DFT results

- polar o-phase (Pca21) HfO2(001) with CoAl(110) top and bottom contacts shorted together, 8 cation planes thick, CsCl-type CoAl strained to fit the film, abrupt single-domain model, polarization counted from cubic fluorite: PBEsol with a finer k-mesh on r2SCAN+rVV10 geometries (remark: the same calculation in HSE06 missed its lab check; the electrode is strained by up to 7.3%) hole Schottky barrier height with polarization pointing toward the interface 1.90 eV
- ferroelectric orthorhombic (Pca2_1) HfO2(001) sandwiched between short-circuited Ni-terminated NiSi2(001) electrodes, 8 cation planes thick, fluorite-type NiSi2 strained to fit the film, abrupt single-domain model, polarization counted from cubic fluorite: RPBE on r2SCAN+rVV10 geometries (remark: the same calculation in HSE06 missed its lab check; the electrode is strained by up to 6.7%) hole Schottky barrier height with polarization pointing toward the interface 1.57 eV